When an O atom (bonded to 1 In, 1 Ga and 1 Zn; 2.74 Å from the defect) at an O vacancy (charge 0; the missing O was bonded to 2 In and 2 Zn; nearest metals Zn at 1.8 Å, In at 1.9 Å, Zn at 2.1 Å, In at 2.4 Å and Ga at 3.4 Å) in amorphous In-Ga-Zn oxide (In:Ga:Zn = 4:2:3) is calculated with r2SCAN meta-GGA (remark: such values missed their lab check; a learned potential made the glass), the ¹⁷O QCC (C_Q) is 4.31 MHz and the EFG tensor asymmetry is 0.52.
We ran r²SCAN+rVV10 on the etch step (*O)2SiF2 + COF2(g) → (*O)SiF3 + *OCOF (COF2 breaking the Si-O back bond; once the site has reacted with 1 HF) on a-SiO2 surface at a coverage of 4.1 F nm⁻² (at the Si that starts bonded to F at 1.56, F at 1.57, O at 1.60 and O at 1.60 Å, whose 1.60 Å bond breaks, 1.45 nm² cell) (remark: one patch of a glass that a learned potential made; one site of one small amorphous model; the surface is metastable, as it has a lower form) and found that its ZPE correction to the activation energy from the adsorbed state is -0.02 eV, its ZPE correction to the transition-state energy relative to the separated reactants is 0.01 eV, its zero-point energy correction to the adsorption energy prior to reaction is 0.02 eV and its zero-point vibrational energy (ZPVE) contribution to the reaction energy from isolated reactants to product is 0.03 eV.
When a Zn atom (bonded to 3 O and 1 H; to 4 O without the defect; 1.67 Å from the defect) at interstitial H (charge -1; as H on metal; nearest metals Zn at 1.6 Å, Zn at 1.7 Å, Ga at 2.7 Å, Zn at 3.0 Å and Ga at 3.5 Å) in amorphous oxide of Ga and Zn in the atomic ratio 1:2 is calculated with HSE06 on r²SCAN geometries (remark: such values missed their lab check; a learned potential made the glass; usually not the lowest form at this charge; includes a lasting rearrangement of the glass), the C_Q(⁶⁷Zn) is 17.3 MHz.
We ran HSE06 on r²SCAN geometries on an O atom (bonded to 1 In and 2 Zn; 2.97 Å from the defect) at an O vacancy with one H 2.2 Å away (charge -1; as H on metal; the missing O was bonded to 2 Ga and 1 Zn; the metals nearest to the vacant site are Ga at 1.6 Å, Zn at 1.7 Å, Ga at 2.7 Å, Zn at 3.1 Å and Zn at 3.2 Å) in amorphous In-Ga-Zn oxide (In:Ga:Zn = 1:1:2) (remark: such values missed their lab check; a learned potential made the glass; metals trap two of the electrons, and in HSE06 such forms are almost never as stable as charge +1; includes a lasting rearrangement of the glass) and found that its ¹⁷O QCC (C_Q) is 4.98 MHz.
When HCHO on Cl/Mo(110) at an Cl precoverage of 8.9 atoms/nm² (1.12 nm² cell) is calculated with optB88-vdW//rev-vdW-DF2 (remark: the same calculation in rev-vdW-DF2 missed its lab check on clean surfaces; the layer rearranges into a higher form than its reference, and a lower one may exist), the surface binding energy of the adsorbate, Eb (negative if bound) is -0.63 eV and the coverage-induced change in adsorption energy from the clean surface (positive if weaker) is 1.70 eV.
We ran harmonic transition-state theory on r²SCAN+rVV10//rev-vdW-DF2 on the reaction Ni(iPr-amd)* + H* → Ni* + HiPr-amd* on Ni/Si-terminated NiSi(010) (axes b < a < c) (HiPr-amd: N,N'-diisopropylacetamidine, iPr-amd: N,N'-diisopropylacetamidinate) (remark: the same calculation in rev-vdW-DF2 missed its lab check on barriers) and found that its log10 of the site-normalized forward rate constant in s⁻¹ at unit coverages, 200 °C is -4.1, its log10 of the site-normalized forward rate constant in s⁻¹ at unit coverages, 300 °C is -1.1, its log10 of the site-normalized forward rate constant in s⁻¹ at unit coverages, 400 °C is 1.1 and its 300 °C reverse rate constant per site at unit coverages, log10(k/s⁻¹) is 3.6.
We ran optB88-vdW//rev-vdW-DF2 on the surface reaction CHC(O)CCHCO_ads → CHC(O)CCHC_ads + O_ads on single-crystal Ir(100) (remark: the same calculation in rev-vdW-DF2 missed its lab check) and found that its activation energy from the adsorbed reactant is 1.09 eV.
When the band of the Si-O stretch of OH bonded to Si (mixed with the motion of the slab's own bonds; bend of OH bonded to Si; one mode per cell) at the reacting site after the step H2O(g) → OH* + H* (at the two atoms of one dimer (bare Si and bare Ge)) on clean 2×1-reconstructed Si(001) surface (2.4 nm² cell) is calculated with GGA-PBEsol (remark: not checked against measurements; the product may have lower forms; rough, from few k-points), the infrared band strength per cell, summed over the two in-plane axes is 100 km/mol.